Simulation summary

We ran PBE0-D3(BJ)/SMD//B3LYP-D4 on F⁻-mediated splitting of Ge(OH)3-SiH3 (SiGe model cluster) at its Ge–Si bond under aqueous conditions (3 additional explicit water molecules, 1 M etchant, associative mechanism) (remark: this method missed its lab check) and found that its free energy of the pre-reaction complex with respect to the isolated reactants at 25 °C is 19.0 kJ/mol, its ΔG of TS1 for Ge-F bond formation at 25 °C with respect to the separate reactants is 40.8 kJ/mol, its Gibbs free energy of the first intermediate (adduct) relative to the separated reactants at 25 °C is 34.7 kJ/mol, its ΔG(isolated reactants → transition state 2) for cleavage of the Ge–Si bond at 25 °C is 138.1 kJ/mol, its second-intermediate free energy referenced to the free reactants (bond broken, entering group bonded to the centre, 25 °C) is 126.1 kJ/mol and its Gibbs free energy of TS3 (H transfer) relative to the separated reactants at 25 °C is 128.8 kJ/mol. When the aqueous cleavage of the Si-O bond of Si(OH)3-OCH3 (a cluster model of deposited SiO2) by HF2⁻ (3 additional explicit water molecules, 1 M etchant, associative mechanism) is calculated with PBE0-D3(BJ)/SMD//B3LYP-D4 (remark: this method missed its lab check), the free energy of the pre-reaction complex with respect to the isolated reactants at 25 °C is 2.8 kJ/mol, the Gibbs energy of activation for TS1 measured from the separated reactants (Si-F formation and H transfer, 25 °C) is 46.4 kJ/mol, the Gibbs free energy of the first intermediate (adduct) relative to the separated reactants at 25 °C is 28.2 kJ/mol, the Gibbs free energy of the second transition state (H transfer) relative to the separated reactants at 25 °C is 52.4 kJ/mol, the ΔG(separated reactants → adduct Int2) at 25 °C is 23.5 kJ/mol and the ΔG‡ for Si-O bond cleavage via TS3 measured from the separated reactants at 25 °C is 25.6 kJ/mol. When F⁻-mediated splitting of SiH2F-GeH3 (SiGe model cluster) at its Si–Ge bond under aqueous conditions (3 additional explicit water molecules, 1 M etchant, associative mechanism) is calculated with r2SCAN-D4/SMD//B3LYP-D4 (remark: this method missed its lab check), the free energy of the pre-reaction complex with respect to the isolated reactants at 25 °C is 37.8 kJ/mol, the Gibbs free energy of the first intermediate (adduct) relative to the separated reactants at 25 °C is 0.0 kJ/mol, the ΔG(separated reactants → adduct Int2) at 25 °C is 38.0 kJ/mol, the ΔG‡ for Si-Ge bond cleavage via TS3 measured from the separated reactants at 25 °C is 45.7 kJ/mol, the ΔG(isolated reactants → IM3) at 25 °C (bond broken and new group on the center in IM3) is 19.6 kJ/mol and the ΔG_TS4 relative to the sum of the isolated reactants (H transfer, T = 25 °C) is 16.6 kJ/mol. We ran PBE0-D3(BJ)/SMD//B3LYP-D4 on SiF3-H oxidation at the Si-H bond (oxidant: H2O2, solvent: water) (stepwise oxidation mechanism, 3 additional explicit waters, etchant concentration 1 mol/L) (remark: this method missed its lab check) and found that its free energy of the pre-reaction complex with respect to the isolated reactants at 25 °C is 35.8 kJ/mol, its Gibbs free energy of the intermediate (adduct) relative to the separated reactants at 25 °C is 24.2 kJ/mol, its ΔG(TS2) vs. separated reactants (O–H formation, Si–H and O–O scission, H transfer, 25 °C) is 59.1 kJ/mol and its Gibbs free energy of the product complex relative to the separated reactants at 25 °C is -429.9 kJ/mol. When F⁻-mediated splitting of Al(OH)2(H2O)-NHAl(OH)2(H2O) (AlN model cluster) at its Al–N bond under aqueous conditions (with 3 extra explicit water molecules and 1 M etchant, route where the new group first attaches to the metal) is calculated with ωB97M-V/C-PCM//B3LYP-D4 (remark: this method missed its lab check; includes the metal's uptake of water; the metal may hold too few waters; forms with a further bridge, which can be much lower, were left out), the free energy of the pre-reaction complex with respect to the isolated reactants at 25 °C is -16.2 kJ/mol, the G_rel of the 1st TS (Al–F formation with 2-fold H transfer, 25 °C, separated reactants as reference) is 17.7 kJ/mol, the Gibbs free energy change from the separated reactants to the bond-intact intermediate bearing a new non-water ligand on the metal center at 25 °C is -46.5 kJ/mol, the ΔG(isolated reactants → transition state 2) for cleavage of the Al–N bond at 25 °C is -5.0 kJ/mol and the Gibbs free energy of the product complex relative to the separated reactants at 25 °C is -84.2 kJ/mol. We ran ωB97M-V/SMD//B3LYP-D4 on the aqueous cleavage of the Si-O bond of Si(OH)2-O in the ring Si(OH)2O(SiH2O)4 (a cluster model of SiO2) by HF2⁻ (3 additional explicit water molecules, 1 M etchant, associative mechanism) (remark: this method missed its lab check) and found that its free energy of the pre-reaction complex with respect to the isolated reactants at 25 °C is 2.5 kJ/mol, its ΔG of TS1 for Si-F bond formation at 25 °C with respect to the separate reactants is 29.6 kJ/mol, its Gibbs free energy of the first intermediate (adduct) relative to the separated reactants at 25 °C is 15.6 kJ/mol, its relative Gibbs energy of TS2 (2 H transfers, 25 °C, separated reactants = 0) is 47.1 kJ/mol, its ΔG(separated reactants → adduct Int2) at 25 °C is 29.0 kJ/mol and its ΔG‡ for Si-O bond cleavage via TS3 measured from the separated reactants at 25 °C is 35.1 kJ/mol. When Si–O bond cleavage in SiF3-OAs(OH)2 (a cluster model of As-doped oxide) by aqueous H3PO4 (3 additional explicit water molecules, 1 M etchant, associative mechanism) is calculated with LC-ωPBE-D3(BJ)/SMD//B3LYP-D4 (remark: this method missed its lab check), the free energy of the pre-reaction complex with respect to the isolated reactants at 25 °C is 13.3 kJ/mol, the ΔG of TS1 for Si-O bond formation at 25 °C with respect to the separate reactants is 26.4 kJ/mol, the Gibbs free energy of the first intermediate (adduct) relative to the separated reactants at 25 °C is 10.7 kJ/mol, the Gibbs energy at 25 °C of the second transition state, where the silicon–oxygen bond forms, referenced to infinitely separated reactants is 37.7 kJ/mol, the ΔG(separated reactants → adduct Int2) at 25 °C is 22.6 kJ/mol and the G(INT3, adduct) − G(separated reactants) at 25 °C is 16.0 kJ/mol. When the breaking of the Si-N bond in a cluster model of SiCN, Si(NH2)3-N(CH3)SiH3, by HF with H3O⁺ participation in the aqueous phase (3 extra explicit H2O, [preassociated etchant] = 1 M, associative mechanism) is calculated with ωB97M-V/C-PCM//B3LYP-D4 (remark: this method missed its lab check), the free energy of the pre-reaction complex with respect to the isolated reactants at 25 °C is -50.6 kJ/mol, the ΔG of TS1 for Si-F bond formation at 25 °C with respect to the separate reactants is -27.9 kJ/mol, the Gibbs free energy of the first intermediate (adduct) relative to the separated reactants at 25 °C is -113.5 kJ/mol, the Gibbs energy at 25 °C of the second transition state, where the silicon–oxygen bond forms, referenced to infinitely separated reactants is -84.9 kJ/mol, the ΔG(separated reactants → adduct Int2) at 25 °C is -88.8 kJ/mol and the G_rel of the 3rd TS (2 H transfers, T = 25 °C, separated reactants as reference) is -80.5 kJ/mol.